Crystal	Functional	Minimum distance across the interface d_min [angstrom]	Potential step due to the interface dipole [eV]
palladium(110)/MgTe2O5(010)	r2SCAN+rVV10	2.10	0.0166
magnesium(0001)/bismuth telluride (0001)	r2SCAN+rVV10	2.88	-0.376
AlB2-type yttrium disilicide (11-20)/thallium indium diselenide (100)	r2SCAN+rVV10	2.91	-0.751
titanium nitride (100)/magnesium tungstate (010)	r2SCAN+rVV10	2.16	-0.551